DFT results

Q: What does transition-state theory on ωB97M-V//r2SCAN+rVV10 give for the reaction [C4H11O2Si]* + Mo(CO)6 → [C4H11O2Si]Mo(CO)5* + CO at a full inhibitor layer of butyltrihydroxysilane (bound by Si(nBu)(OH)3 + H* → SiC4H11O2* + H2O; 2.8 per nm²), less one molecule per cell, on amorphous SiO2 with 4.1 OH per 100 Å² of surface (1.45 nm² cell, gas at 10 Pa) (remark: not checked against measurements; one patch of a glass that a learned potential made; the slab has a lower form; with estimated vibrations)?
A: The log10 of the net rate per site in s⁻¹, ignoring competing reactions (150 °C) is -6.4, the log10 of the net rate per site in s⁻¹, ignoring competing reactions (250 °C) is -5.2 and the log10 of the net rate per site in s⁻¹, ignoring competing reactions (350 °C) is -4.3.

Q: What does transition-state theory on rev-vdW-DF2//r2SCAN+rVV10 give for the reaction C2H5O* + H* → EtOH at a full inhibitor layer of ethanol (bound by EtOH + OH* → C2H5O* + H2O; 5.4 per nm²) on amorphous Al2O3 with 7.2 OH per 100 Å² of surface (1.11 nm² cell) (remark: r2SCAN+rVV10 missed its lab check on layers' densities and losses; one patch of a glass that a learned potential made; the loss may only thin the layer; the slab has a lower form)?
A: The log10 of the net rate per site in s⁻¹, ignoring competing reactions (150 °C) is 9.2, the log10 of the net rate per site in s⁻¹, ignoring competing reactions (250 °C) is 10.6, the log10 of the net rate per site in s⁻¹, ignoring competing reactions (350 °C) is 11.3 and the log10 of the net rate per site in s⁻¹, ignoring competing reactions (450 °C) is 11.6.